Calculated properties

[r2SCAN+rVV10] Re3MoSe2Te6 (No. 156): density of states within about 0.4 eV of the Fermi energy = 0.430 states/eV per atom, spin polarization ratio near the Fermi energy = 41.04 %, maximum spin magnetic moment on a single atom = 0.922 μB